DFT results

Compound & Space group & Functional & Average distance from the I site to its 9 nearest neighbors [Å] \\
\hline
K2HSI & P21/m & r²SCAN & 3.565 \\